Calculated properties

formula  system  method  remark  base-10 logarithm of the desorption rate constant in s⁻¹ at 200 °C  base-10 logarithm of the desorption rate constant in s⁻¹ at 300 °C  base-10 logarithm of the desorption rate constant in s⁻¹ at 400 °C
CH3NCH2 on Al-terminated D0₂₃-ZrAl3(110)  -  detailed balance with unit sticking on r2SCAN+rVV10//rev-vdW-DF2  the same calculation in rev-vdW-DF2 missed its lab check on binding energies  0.8  3.8  5.9
HF adsorbate on Al/Cu-terminated η2-CuAl(001) slab (axes b < c < a)  -  detailed balance with unit sticking on rev-vdW-DF2  this method missed its lab check on binding energies  10.6  11.3  11.8
Al(acac)(CH3)2* on Al/Ru-terminated RuAl(110)  acac: acetylacetonate  detailed balance with unit sticking on r2SCAN+rVV10//rev-vdW-DF2  the same calculation in rev-vdW-DF2 missed its lab check on binding energies; the slab's lower magnetic state isn't used  -7.8  -2.8  0.6